crystal; space group; functional; average nearest-neighbor distance at the 6-coordinate Pd site [angstrom]
PdNi3Si4; Pm, No. 6; GGA-PBEsol; 2.449
Ru2PtPdSi4; Pm, No. 6; GGA-PBE; 2.496